Simulation summary

HSE06-D3(BJ)//r2SCAN+rVV10 run on clean InP(111)A-2×2, neutral Sb atom on P's site, 1.80 nm² cell (remark: r2SCAN+rVV10 missed its lab check) finished: segregation energy from the sixth atomic layer to the second atomic layer (a fourfold site), negative if favourable = -0.28 eV, ΔE_seg from atomic layer 6 to a threefold site of atomic layer 2 (top layer = 1), negative if favourable = -0.57 eV, layer-6-to-layer-4 segregation energy, negative values favour segregation = -0.13 eV